DFT (r2SCAN) run on gallium aluminum arsenide (Ga7AlAs8) (F-43m), P_As defect, ordered alloy, 16e site, first shell of 1 Al and 3 Ga atoms, mean neighbour distance 2.45 Å finished: QTAIM charge of the P atom with the defect in the 0 charge state = -1.23 e